DFT results

silicon, Pt–C complex (Pt_{Si}–C_{i}), net spin moment: 0 μB for charge 0, 1 μB for charge -1, metastable defect configuration for charge -1 | DD-r²SCAN (remark: the same atoms are lower as another defect; the spin is unsure) | configuration-coordinate difference ΔQ between the q = 0 and q = -1 equilibrium geometries 0.97 amu^½ Å | largest atomic displacement between the 0 and -1 charge states 0.06 Å
V_O near the a-HfO2/1L-WS2 interface, z = 6.1 Å into a-HfO2 (z = 0 at interface 2), bonding neighbors: 3 Hf | HSE06+D3(BJ) (remark: one site in one model; one charge is only metastable; a nearby site is lower; a lower state of another sort isn't counted; not converged with the cell's size; a lower structure may be missing; this method missed its lab check; includes rebonding) | configuration-coordinate difference ΔQ between the +2 and 0 charge states 20.7 amu^½ Å
alpha-Al2O3 in R-3c, Ag on Al's site, net spin 2 μB at charge 0 and 1 μB at charge -1 | DD-r²SCAN | configuration-coordinate difference ΔQ between the q = 0 and q = -1 equilibrium geometries 1.84 amu^½ Å | largest atomic displacement between the 0 and -1 charge states 0.15 Å
IGZO in P2/m, Li–N complex (LiZn–NO), ordered cation arrangement, at the O site with 2 Ga and 2 Zn nearest neighbours, mean distance 2.03 Å, net magnetization 2 μB in charge state +2 and 1 μB in charge state +1, metastable structure in charge state +2 | HISS (remark: one charge is never the lowest (negative U)) | configuration-coordinate difference ΔQ between the q = +2 and q = +1 equilibrium geometries 4.67 amu^½ Å | largest atomic displacement between the +2 and +1 charge states 0.41 Å
zircon-type hafnium silicate, B-for-Si substitution (BSi), total spin moment of 2 μB in the +1 charge state and 1 μB in the 0 charge state | r2SCAN meta-GGA (remark: the same atoms are lower as another defect; one charge would lose its carrier to a band) | configuration-coordinate difference ΔQ between the q = +1 and q = 0 equilibrium geometries 2.21 amu^½ Å | largest atomic displacement between the +1 and 0 charge states 0.08 Å
monoclinic gallium(III) oxide, Rh-for-Ga substitution (RhGa), Ga site, CN = 6 (O), d_avg = 2.00 Å, M = 2 μB (q = +2), 1 μB (q = +1) | HSE06 hybrid DFT | configuration-coordinate difference ΔQ between the q = +2 and q = +1 equilibrium geometries 1.47 amu^½ Å | largest atomic displacement between the +2 and +1 charge states 0.07 Å
monoclinic HfO2 in P21/c, interstitial Ni, net spin 0 μB at charge +2 and 1 μB at charge +1 | HSE06 hybrid DFT | configuration-coordinate difference ΔQ between the q = +2 and q = +1 equilibrium geometries 2.13 amu^½ Å | largest atomic displacement between the +2 and +1 charge states 0.14 Å
interface-adjacent O interstitial in the HfO2/GaN(0001) heterostructure, d = 3.5 Å into a-HfO2 from interface 1 (GaN Ga face (0001) / HfO2), 3×Hf + 1×O in the 0 state, 4×Hf in the -2 state | HSE06 hybrid DFT (remark: one site in one model; a metastable level; includes a wider rearrangement of the stack; not converged with the cell's size; this method missed its lab check; includes rebonding) | configuration-coordinate difference ΔQ between the 0 and -1 charge states 5.6 amu^½ Å
germanium, S–Sn complex (SGe–SnGe), total spin moment of 1 μB in the +1 charge state and 0 μB in the 0 charge state | r2SCAN meta-GGA (remark: it has rearranged away from the named sites) | configuration-coordinate difference ΔQ between the q = +1 and q = 0 equilibrium geometries 8.42 amu^½ Å | largest atomic displacement between the +1 and 0 charge states 1.15 Å
4H-silicon carbide in P6_3mc, C–F complex (CSi–FC), occupying the hexagonal Si and quasi-cubic (k) C sites, and after gaining an electron the hexagonal C and hexagonal Si sites, net magnetization 1 μB in charge state -2 and 0 μB in charge state -3, metastable in charge state -3 | r2SCAN meta-GGA (remark: one charge is never the lowest (negative U); one charge would lose its carrier to a band) | configuration-coordinate difference ΔQ between the q = -2 and q = -3 equilibrium geometries 1.39 amu^½ Å | largest atomic displacement between the -2 and -3 charge states 0.25 Å
oxygen vacancy (V_O) in the vicinity of the SiO2/Ge(001) interface, 0.4 Å from interface 2 into the Ge, bonded to 2 Ge atoms | HSE06 hybrid DFT (remark: one site in one model; one charge is only metastable; this method missed its lab check; includes rebonding) | configuration-coordinate difference ΔQ between the 0 and -2 charge states 16.3 amu^½ Å
As_Al near the interface of Al2O3-capped, cation-terminated In0.5Ga0.5As(001), 5.8 Å into the amorphous Al2O3 from interface 1, the upper cation-terminated (001) face of In0.5Ga0.5As against Al2O3, at a site bonded to 5 O | HSE06 hybrid DFT (remark: one site in one model; one charge is only metastable; this method missed its lab check; includes rebonding) | configuration-coordinate difference ΔQ between the +2 and +1 charge states 10.8 amu^½ Å
hexagonal boron nitride, B-on-N antisite (BN), total spin moment of 1 μB in the -1 charge state and 0 μB in the -2 charge state | DD-r²SCAN | configuration-coordinate difference ΔQ between the q = -1 and q = -2 equilibrium geometries 2.98 amu^½ Å | largest atomic displacement between the -1 and -2 charge states 0.64 Å
cassiterite (tin dioxide), Ca-for-Sn substitution (CaSn), total spin moment of 2 μB in the 0 charge state and 1 μB in the -1 charge state | HISS | configuration-coordinate difference ΔQ between the q = 0 and q = -1 equilibrium geometries 3.27 amu^½ Å | largest atomic displacement between the 0 and -1 charge states 0.18 Å
hexagonal lanthana in P-3m1, Ti-for-La substitution (TiLa), total spin moment of 0 μB in the +1 charge state and 1 μB in the 0 charge state | DD-r²SCAN | configuration-coordinate difference ΔQ between the q = +1 and q = 0 equilibrium geometries 2.68 amu^½ Å | largest atomic displacement between the +1 and 0 charge states 0.16 Å
interstitial H near the interfaces of the HfO2/SiO2 stack on Si(001), 2.8 Å inside a-SiO2, from interface 3, the second interface of SiO2 with HfO2, bonded to 1 O in the +1 charge state and to 1 Si in the -1 state | HSE06 hybrid DFT (remark: one site in one model; includes a wider rearrangement of the stack; its rebonding leaves an atom further out short of a bond; this method missed its lab check; includes rebonding) | configuration-coordinate difference ΔQ between the +1 and -1 charge states 21.0 amu^½ Å
fluorite calcium fluoride, F vacancy defect (VF), total spin moment of 1 μB in the 0 charge state and 0 μB in the -1 charge state | DD-r²SCAN | configuration-coordinate difference ΔQ between the q = 0 and q = -1 equilibrium geometries 2.13 amu^½ Å | largest atomic displacement between the 0 and -1 charge states 0.13 Å
indium phosphide, Bi-for-In substitution (BiIn), total spin moment of 1 μB in the +1 charge state and 0 μB in the 0 charge state | r2SCAN meta-GGA | configuration-coordinate difference ΔQ between the q = +1 and q = 0 equilibrium geometries 1.43 amu^½ Å | largest atomic displacement between the +1 and 0 charge states 0.06 Å
tetragonal germania, Cu-for-Ge substitution (CuGe), total spin moment of 4 μB in the +1 charge state and 3 μB in the 0 charge state | HISS | configuration-coordinate difference ΔQ between the q = +1 and q = 0 equilibrium geometries 2.39 amu^½ Å | largest atomic displacement between the +1 and 0 charge states 0.20 Å
gallium arsenide, Rh-for-Ga substitution (RhGa), total spin moment of 0 μB in the +2 charge state and 1 μB in the +1 charge state | DD-r²SCAN | configuration-coordinate difference ΔQ between the q = +2 and q = +1 equilibrium geometries 2.45 amu^½ Å | largest atomic displacement between the +2 and +1 charge states 0.11 Å
gallium phosphide, Rh-for-Ga substitution (RhGa), net spin moment: 2 μB for charge 0, 3 μB for charge -1, metastable defect configuration for charge 0 | r2SCAN meta-GGA | configuration-coordinate difference ΔQ between the q = 0 and q = -1 equilibrium geometries 1.74 amu^½ Å | largest atomic displacement between the 0 and -1 charge states 0.10 Å
monoclinic zirconium dioxide, Zr interstitial (Zr_{i}), total spin moment of 0 μB in the +4 charge state and 1 μB in the +3 charge state | HISS (remark: an unsure charge correction) | configuration-coordinate difference ΔQ between the q = +4 and q = +3 equilibrium geometries 1.50 amu^½ Å | largest atomic displacement between the +4 and +3 charge states 0.08 Å
interstitial H near the interface of amorphous Al2O3 on SnO(001), 5.3 Å into SnO from interface 2, bonded to 1 O in charge state +1 and to 2 Sn in charge state -1 | HSE06+D3(BJ) (remark: one site in one model; one charge is only metastable; this method missed its lab check; includes rebonding) | configuration-coordinate difference ΔQ between the +1 and -1 charge states 12.1 amu^½ Å
interstitial oxygen near the interface between amorphous Al2O3 and bixbyite In2O3(001), 0.0 Å into the amorphous Al2O3 from interface 2, bonded to 1 Al + 1 In + 1 O at charge +2, bonded to 4 In at charge -2 | HSE06 hybrid DFT (remark: one site in one model; a metastable level; not converged with the cell's size; this method missed its lab check; includes rebonding) | configuration-coordinate difference ΔQ between the +2 and +1 charge states 7.7 amu^½ Å
carbon in Fd-3m, substitutional Mg dopant (MgC), total spin moment of 1 μB in the -1 charge state and 0 μB in the -2 charge state | HSE06 hybrid DFT | configuration-coordinate difference ΔQ between the q = -1 and q = -2 equilibrium geometries 0.33 amu^½ Å | largest atomic displacement between the -1 and -2 charge states 0.05 Å
aluminum nitride, Sb-for-N substitution (SbN), total spin moment of 3 μB in the +3 charge state and 2 μB in the +2 charge state | HSE06 hybrid DFT (remark: the spin is unsure) | configuration-coordinate difference ΔQ between the q = +3 and q = +2 equilibrium geometries 1.49 amu^½ Å | largest atomic displacement between the +3 and +2 charge states 0.10 Å
HZO in Pc, Hf vacancy defect (VHf), total spin moment of 1 μB in the -1 charge state and 0 μB in the -2 charge state | HISS | configuration-coordinate difference ΔQ between the q = -1 and q = -2 equilibrium geometries 2.72 amu^½ Å | largest atomic displacement between the -1 and -2 charge states 0.25 Å
V_O defect in the interface region of a-La2O3 on a-SiO2, distance to interface 1 = 0.3 Å, in a-SiO2, nearest neighbors 2 × La, 1 × Si | HSE06 hybrid DFT (remark: one site in one model; a metastable level; not converged with the cell's size; this method missed its lab check; includes rebonding) | configuration-coordinate difference ΔQ between the +2 and +1 charge states 21.6 amu^½ Å
cubic indium(III) oxide, Os-for-In substitution (OsIn), In site, CN = 6 (O), d_avg = 2.18 Å, M = 3 μB (q = +2), 2 μB (q = +1) | DD-r²SCAN | configuration-coordinate difference ΔQ between the q = +2 and q = +1 equilibrium geometries 1.57 amu^½ Å | largest atomic displacement between the +2 and +1 charge states 0.10 Å
Al2O3/Al0.25Ga0.75N(0001) interface with a nearby nitrogen vacancy, 6.1 Å deep in Al0.25Ga0.75N from interface 2, the N-polar (000-1) face of Al0.25Ga0.75N in contact with Al2O3, coordinated by 1 Al and 3 Ga | HSE06 hybrid DFT (remark: one site in one model; this method missed its lab check; includes rebonding) | configuration-coordinate difference ΔQ between the +3 and +1 charge states 7.4 amu^½ Å
an O vacancy near the interface of HfO2 on GaAs(110), 0.8 Å into the amorphous HfO2 from interface 1, the upper (110) face of GaAs against HfO2, at a site bonded to 1 Ga + 2 Hf | HSE06 hybrid DFT (remark: one site in one model; one charge is only metastable; a lower structure may be missing; this method missed its lab check; includes rebonding) | configuration-coordinate difference ΔQ between the +2 and 0 charge states 10.8 amu^½ Å
K_i in the interfacial region of Si4O5N2 on Si(001), 0.3 Å into the Si from interface 2, bonded to 1 H + 2 N + 6 O at charge +1, bonded to 1 H + 2 N + 2 O + 2 Si at charge -1 | HSE06 hybrid DFT (remark: one site in one model; one charge is only metastable; includes a wider rearrangement of the stack; its depth differs with its charge; this method missed its lab check; includes rebonding) | configuration-coordinate difference ΔQ between the +1 and -1 charge states 23.1 amu^½ Å